r2SCAN+SOC predicts that a neutral Au vacancy (next to 6 Ba and 1 Pt) in Ba6PtAu2Zn in R3 (30-atom cell, from the pure elements) (remark: doubtful: it includes the strain energy of another functional's geometry) has an E_form of 1.4 eV. r2SCAN+D4 gives a neutral Al-on-As antisite (site 5 of 5) in GaAl5PAs5 in Pmm2 (24-atom cell, from the pure elements) an E_form of 4.1 eV. DFT-r2SCAN predicts that a neutral sulfur-on-silver antisite defect in orthorhombic TiMnAgS4 in Imma (28-atom cell, from the pure elements) (remark: doubtful: it includes the strain energy of another functional's geometry) has an E_form of 1.4 eV. MACE-MPA-0 (machine-learned potential) gives a neutral vacant scandium site (site 2 of 2) in trigonal GaIn2Sc3N6 in P-3m1 (36-atom cell, from the pure elements) an E_form of 6.5 eV. r2SCAN+SOC gives a neutral vacant platinum site (site 3 of 4) in tetragonal GaPt9Hf2 in P4/mmm (24-atom cell, from the pure elements) (remark: doubtful: it includes the strain energy of another functional's geometry) an E_form of 2.2 eV. DFT-r2SCAN predicts that a neutral cobalt-on-chromium antisite defect in cubic CoCr3 in Pm-3n (32-atom cell, Cr-rich) (remark: doubtful) has an E_form of -1.1 eV. DFT-r2SCAN predicts that a neutral As vacancy in Nb6FeAs2 in P31m (27-atom cell, from the pure elements) has an E_form of 3.5 eV. DFT (LDA) predicts that a neutral selenium-on-germanium antisite defect in tetragonal Ni3GeSe4 in I-42m (32-atom cell, from the pure elements) (remark: doubtful: it includes the strain energy of another functional's geometry) has an E_form of 0.9 eV.